At the LAK on r²SCAN geometries level, a Ga atom (bonded to 4 O at 1.84 to 1.87 Å) in amorphous In-Ga oxide (In:Ga = 1:5) (defect-free, quenched sample 7) (remark: such values missed their lab check; a learned potential made the glass) shows a ⁷¹Ga quadrupolar coupling constant C_Q of -10.8 MHz. At the r²SCAN level, a Ga atom (bonded to 4 O; 3.29 Å from the defect) at interstitial H (charge -1; as a hydroxyl; nearest metals Ga at 2.4 Å, Ga at 2.5 Å, Ga at 2.8 Å, Ga at 3.0 Å and Ga at 3.2 Å) in amorphous gallium zinc oxide with an atomic Ga:Zn ratio of 5:1 (remark: such values missed their lab check; a learned potential made the glass; metals trap two of the electrons; includes a lasting rearrangement of the glass) shows a ⁷¹Ga quadrupolar coupling constant C_Q of 21.2 MHz and an electric field gradient asymmetry parameter of 0.89.